Simulation summary

ωB97X-D3(BJ) gives gaseous ZrI⁺ (triplet, cation of: zirconium monoiodide) a zero-point vibrational energy (ZPVE) of 0.018 eV and a vibrational constant ω_e of 292 cm-1.

ωB97X-D3(BJ) gives gaseous GeMeCl⁻ (doublet, anion of: chloro(methyl)germanium) a zero-point vibrational energy (ZPVE) of 0.983 eV, a lowest harmonic vibrational wavenumber of 155 cm-1 and a maximum harmonic vibrational wavenumber of 3105 cm-1.

ωB97X-D3(BJ) predicts that gaseous GaH(PH3)⁺ (doublet, cation of: hydrido(phosphine)gallium) has a zero-point vibrational energy (ZPVE) of 0.884 eV, a lowest harmonic vibrational wavenumber of 38 cm-1 and a maximum harmonic vibrational wavenumber of 2554 cm-1.

ωB97X-D3(BJ) gives gaseous In(NMe3)⁻ (triplet, anion of: (trimethylamine)indium) (remark: more diffuse functions might bind the anion more; the ion is at best metastable) a zero-point vibrational energy (ZPVE) of 3.313 eV.

ωB97X-D3(BJ) predicts that gaseous BMe(OiPr)⁺ (singlet, cation of: isopropoxo(methyl)boron) has a zero-point vibrational energy (ZPVE) of 3.789 eV.

ωB97X-D3(BJ) gives gaseous ReF⁺ (sextet, cation of: rhenium monofluoride) a zero-point vibrational energy (ZPVE) of 0.046 eV and a vibrational constant ω_e of 750 cm-1.

ωB97X-D3(BJ) predicts that gaseous SiH2(NSi2H6)⁻ (singlet, anion of: (disilylamido)dihydridosilicon) has a zero-point vibrational energy (ZPVE) of 1.943 eV.

ωB97X-D3(BJ) gives gaseous Ge(SiH3)4 (name: tetrakis(silyl)germane) a zero-point vibrational energy (ZPVE) of 2.765 eV.

ωB97X-D3(BJ) predicts that gaseous SiF3(NEtMe) (name: (ethylmethylamino)trifluorosilane) has a zero-point vibrational energy (ZPVE) of 3.317 eV.

ωB97X-D3(BJ) predicts that gaseous FeF3 (name: iron trifluoride) has a zero-point vibrational energy (ZPVE) of 0.161 eV.

ωB97X-D3(BJ) predicts that gaseous LuO (name: lutetium monoxide) has a zero-point vibrational energy (ZPVE) of 0.054 eV and a vibrational constant ω_e of 879 cm-1.

ωB97X-D3(BJ) gives gaseous MoCp(OH)2 (name: (cyclopentadienyl)dihydroxomolybdenum) (remark: a ground state's spin is unsure) a zero-point vibrational energy (ZPVE) of 3.004 eV.

ωB97X-D3(BJ) predicts that gaseous WCpH⁺ (quartet, cation of: (cyclopentadienyl)hydridotungsten) has a zero-point vibrational energy (ZPVE) of 2.472 eV.

ωB97X-D3(BJ) predicts that gaseous Fe(CO)3(N2)⁻ (doublet, anion of: tricarbonyl(dinitrogen)iron) has a zero-point vibrational energy (ZPVE) of 0.880 eV.

ωB97X-D3(BJ) gives gaseous Rh(C5Me5)⁺ (doublet, cation of: (pentamethylcyclopentadienyl)rhodium) a zero-point vibrational energy (ZPVE) of 6.062 eV.

ωB97X-D3(BJ) gives gaseous SnMe(OH)⁻ (doublet, anion of: hydroxo(methyl)tin) a zero-point vibrational energy (ZPVE) of 1.273 eV, a lowest harmonic vibrational wavenumber of 115 cm-1 and a maximum harmonic vibrational wavenumber of 3883 cm-1.

ωB97X-D3(BJ) gives gaseous PHMe2⁺ (doublet, cation of: dimethylphosphine) a zero-point vibrational energy (ZPVE) of 2.282 eV.

ωB97X-D3(BJ) gives gaseous Ge(SH)3⁻ (singlet, anion of: tris(sulfanyl)germanium) a zero-point vibrational energy (ZPVE) of 0.755 eV, a lowest harmonic vibrational wavenumber of 116 cm-1 and a maximum harmonic vibrational wavenumber of 2744 cm-1.

ωB97X-D3(BJ) gives gaseous HfCpCl3⁻ (doublet, anion of: trichloro(cyclopentadienyl)hafnium) a zero-point vibrational energy (ZPVE) of 2.346 eV.

ωB97X-D3(BJ) predicts that gaseous cyclopentanone has a zero-point vibrational energy (ZPVE) of 3.331 eV.

ωB97X-D3(BJ) predicts that gaseous BH3(thf)⁺ (doublet, cation of: trihydrido(tetrahydrofuran)boron) has a zero-point vibrational energy (ZPVE) of 4.030 eV.

ωB97X-D3(BJ) gives gaseous InBr3(C2H4) (name: tribromo(ethylene)indium) a zero-point vibrational energy (ZPVE) of 1.525 eV.

ωB97X-D3(BJ) predicts that gaseous c-Si6H12⁺ (doublet, cation of: cyclohexasilane) has a zero-point vibrational energy (ZPVE) of 2.828 eV.

ωB97X-D3(BJ) predicts that gaseous LuBr3⁻ (doublet, anion of: lutetium tribromide) has a zero-point vibrational energy (ZPVE) of 0.047 eV.

ωB97X-D3(BJ) predicts that gaseous CH3C≡CH⁺ (doublet, cation of: propyne) has a zero-point vibrational energy (ZPVE) of 1.430 eV, a lowest harmonic vibrational wavenumber of 293 cm-1 and a maximum harmonic vibrational wavenumber of 3363 cm-1.

ωB97X-D3(BJ) predicts that gaseous BF3(OMe2) (name: (dimethyl ether)trifluoroboron) has a zero-point vibrational energy (ZPVE) of 2.609 eV.

ωB97X-D3(BJ) predicts that gaseous MoHF2 (name: difluorohydridomolybdenum) has a zero-point vibrational energy (ZPVE) of 0.260 eV.

ωB97X-D3(BJ) predicts that gaseous AlCl3(NHMe2)⁻ (doublet, anion of: trichloro(dimethylamine)aluminium) (remark: the ion is at best metastable) has a zero-point vibrational energy (ZPVE) of 2.728 eV.

ωB97X-D3(BJ) gives gaseous PCl2(OEt) (name: dichloro(ethoxy)phosphine) a zero-point vibrational energy (ZPVE) of 2.054 eV.

ωB97X-D3(BJ) gives gaseous S(NH2)2 (name: diamidosulfur) a zero-point vibrational energy (ZPVE) of 1.484 eV, a lowest harmonic vibrational wavenumber of 340 cm-1 and a maximum harmonic vibrational wavenumber of 3667 cm-1.

ωB97X-D3(BJ) predicts that gaseous WH4⁻ (quartet, anion of: tungsten tetrahydride) has a zero-point vibrational energy (ZPVE) of 0.560 eV, a lowest harmonic vibrational wavenumber of 312 cm-1 and a maximum harmonic vibrational wavenumber of 1768 cm-1.

ωB97X-D3(BJ) gives gaseous HfCp2(OMe)2 (name: bis(cyclopentadienyl)dimethoxohafnium) a zero-point vibrational energy (ZPVE) of 6.915 eV.